Calculated properties

[DFT-r2SCAN] wurtzite AlN in No. 186, nitrogen–nitrogen complex (N_i–N_i), defect charge +1, C1 point symmetry: mean distance from N to 2 N neighbours (for the other of the defect's two N) = 1.380 Å, mean distance from N to 2 N neighbours (for one of the defect's two N) = 1.383 Å, net spin moment = 1 μB